## CoNi3Al4 (space group Pmmm), +1% biaxial strain in the (100) plane
LAK results
calculated band gap: 0.0 eV